Calculated properties

## Cs₂MnO₃ [Cmcm]
r²SCAN+U results
E_f: -1.75 eV atom⁻¹

## GaH2Br5 [P1]
r²SCAN+rVV10 results
E_f: -0.57 eV atom⁻¹